Computed values

formula  space group  system  theory  remark  result
Ga diffusion along the (11-21)[1-100] symmetric tilt grain boundary in hcp Ru  -  -  r²SCAN  this method missed its lab check  energy of the segregated solute minus that at its most stable site in bulk Ru -0.62 eV
gas-phase reaction NbF5(NH3) → NbF5 + NH3  -  -  a collision-limit estimate on r2SCAN-D4//PBE0-D3(BJ)  not checked against measurements  log10 k∞ (s⁻¹), upper bound, 200 °C 4.6; log10 k∞ (s⁻¹), upper bound, 300 °C 6.7; log10 k∞ (s⁻¹), upper bound, 400 °C 8.2
ferroelectric orthorhombic HfO2  -  F_O–N_O center, charge +1, spin 1/2, on the O site with 3 Hf at a mean 2.10 Å and the O site with 3 Hf at a mean 2.10 Å, about C1 symmetry, nucleus: Hf with 1 N at 2.10 Å and 6 O at 2.13 to 2.22 Å, 2.1 Å from the atom with the most spin  HSE06  the electron may be partly the host's own; the isotropic part lacks core polarization  smallest-magnitude principal value of the ¹⁷⁷Hf hyperfine tensor -23.3 MHz; intermediate-magnitude principal value of the ¹⁷⁷Hf hyperfine tensor -24.9 MHz; ¹⁷⁷Hf HFC principal value Aii (greatest in magnitude) -25.7 MHz
C-type Sc2O3  -  N_O–V_O center, most stable geometry for each charge state  r²SCAN  its two charges lie on unlike sites or axes; not checked against measurements  (0/+) charge transition level above the VBM 3.09 eV; pressure dependence of the (+1/0) level above EV, d(ET − EV)/dP -6 meV/GPa; pressure coefficient of the (+1/0) transition level relative to the conduction band, as depth below the CBM 15 meV/GPa
periclase (MgO)  -  Ga_Mg–V_Mg center, in the q = -1 charge state  r²SCAN  such values missed their lab check  O 1s core-electron binding energy shift ΔCEBE referenced to defect-free bulk (initial-state model, mean of 2 atoms at a distance of 1.5 Å from the defect centre) -0.34 eV; O 1s core-electron binding energy shift ΔCEBE referenced to defect-free bulk (initial-state model, mean of 2 atoms at a distance of 2.6 Å from the defect centre) 0.28 eV; O 1s core-electron binding energy shift ΔCEBE referenced to defect-free bulk (initial-state model, mean of 2 atoms at a distance of 2.7 Å from the defect centre) -1.20 eV; O 1s core-electron binding energy shift ΔCEBE referenced to defect-free bulk (initial-state model, mean of 2 atoms at a distance of 3.3 Å from the defect centre) 0.11 eV; O 1s core-electron binding energy shift ΔCEBE referenced to defect-free bulk (initial-state model, mean of 2 atoms at a distance of 3.4 Å from the defect centre) -1.22 eV
α-Al2O3  -  Os_Al, charge +1, spin 1, about C1 symmetry, nucleus: Al with 6 O at 1.83 to 2.00 Å, 2.87 Å from the atom with the most spin  PBEsol on HSE06 geometries  not fully relaxed; the isotropic part lacks core polarization  isotropic component of the aluminum-27 hyperfine interaction 12.0 MHz; axial part b of the aluminum-27 hyperfine interaction (A∥ = A_iso + 2b) 1.01 MHz
Zn3MgSe4  P-43m, no. 215  N_Se, ordered phase of the alloy  HSE06  a lower state may be missing; a charge may not be stable; not checked against measurements  E_ZPL (electron capture, initial charge 0) 2.47 eV; reorganisation energy λ for electron capture by a centre of charge 0 1.94 eV; mean phonon energy Eph for capture of an electron by the 0 charge state 15 meV; lower-bound estimate of the Huang–Rhys parameter S for electron trapping in charge state 0 129.6; classical barrier for nonradiative electron capture in the 0 charge state 0.04 eV
hexagonal La2O3  -  H_i–O_i center, charge +1, at a 6-fold site of O, C1 symmetry, local vibrational mode: the highest of 4, mainly a stretch of O-H  r²SCAN  -  Δω_harm (H→D at the defect) -953.6 cm^-1; H/D wavenumber ratio in the harmonic approximation on deuteration of the defect 1.372; Δω_harm (¹⁶O → ¹⁸O at an O site 0.97 Å from the defect H) -12.2 cm^-1